Simulation summary

Q: What does DFT-PBEsol give for Ba5YC6 (C2/m, No. 12) (at 3 GPa) (remark: doubtful: the result may have an error that comes from the set-up or the analysis)?
A: The d_max from Ba to its first coordination shell is 3.031 angstrom.

Task: estimate the DFT-r2SCAN result for ordered BaSn0.75Ge2.25 (Cm, No. 8) (+1.6% uniaxial strain along [001]).
Answer: d_max from Ba to its first coordination shell 4.348 angstrom and mean transverse normal strain -0.413 %

Q: What does DFT-r2SCAN give for Ba4NiAgO8 (Cmmm, No. 65)?
A: The d_max from Ba to its first coordination shell is 2.885 angstrom.